Calculated properties

Within PET-OMat-S (machine-learned potential), a substitutional germanium impurity at the silicon site (Ge_Si) (5-fold site) in tetragonal LaIrSi3 (space group #107) (1 in 15) is found to have a ΔE_sub of 0.21 eV.

the trigonal GaAlAs2(11-20) surface (space group #156) (6.0 Å film) was studied in PET-OMat-S+D3(BJ) (machine-learned potential), where its surface energy per unit area equals 0.84 J m⁻².

Within PBEsol, a (001) slab of hafnium monosilicide (HfSi) (about 8 Å thick) is found to have a work function φ of 4.10 eV.

anatase titanium dioxide was studied in PBEsol, where its average high-frequency dielectric constant equals 6.717, its long-wavelength refractive index n∞ averaged over polarisation directions equals 2.592 and its linear birefringence (e-ray index minus o-ray index) equals -0.113. In the lab, TiO2 (I41/amd) shows an electronic permittivity of 6.25 (anatase, single crystal, from square of refractive index), a refractive index of 2.554 (anatase, at 589 nm) and a size of the birefringence of 0.073 (anatase, at 589 nm).